H2S adsorbed on fluorinated monoclinic ZrO2(-111), with 18.0 F per nm², coverage 0.75 per nm², intact by r²SCAN+rVV10 (remark: the surface is metastable, as it has a lower form; a bond of the surface opens) → shortest adsorbate–surface S–Zr distance 2.97 Å, largest change in d(S–H) from the free to the adsorbed molecule 0.005 Å